Calculated properties

TaSbO<sub>4</sub>F<sub>2</sub> in P3<sub>2</sub>, no. 145 | HSE06 hybrid DFT | computed energy gap 5.1 eV
LiCu2PS4 in Pnma | HSE06+D3 | computed energy gap 2.6 eV
BaScSi in P4/nmm, no. 129 | r2SCAN+rVV10 | computed energy gap 0.0 eV
Hg<sub>10</sub>Zn<sub>6</sub>MoO<sub>15</sub>(BO<sub>3</sub>) in P1, no. 1 | HSE06 hybrid DFT | computed energy gap 1.1 eV